First-principles data

| compound | case | method | result |
|---|---|---|---|
| 4H-silicon carbide | (N_C + v_Si) complex, 4H polytype, charge -2, C1 but nearly Cs symmetry, atom: the defect's N, with 3 Si as neighbours | RPBE at r2SCAN's lattice | highest local vibrational mode (LVM) frequency with only this atom allowed to move 758 cm⁻¹ |
| alpha-quartz silica | (Al_Si + v_O) complex, charge +1, C1 symmetry, atom: the defect's Al, with 3 O as neighbours | r2SCAN meta-GGA | highest local vibrational mode (LVM) frequency with only this atom allowed to move 690 cm⁻¹; single-atom vibrational frequency along the axis of intermediate stiffness with all other atoms frozen 662 cm⁻¹; Einstein wavenumber along the softest principal axis (all other atoms fixed) 214 cm⁻¹ |